Simulation summary

[r2SCAN] BaPd2InGe (space group P4/nmm): electronic DOS in a window of about ±0.2 eV centered on the Fermi energy = 0.595 states/eV per atom
[r2SCAN] CdPtRh2O6 (space group Cmmm), F substituting for O (2-fold site), 1 in 24: substitutional energy = -1.48 eV